According to SevenNet-l3i5 (machine-learned potential), CuDyOTe (P4/nmm, #129) has a shear modulus (VRH average) of 14.46 GPa, a Young's modulus E in the Hill approximation of 40.72 GPa, an elastic constant C11 of 137.7 GPa, an elastic constant C12 of 54.36 GPa, an elastic constant C13 of 46.93 GPa and an elastic constant C33 of 101.9 GPa.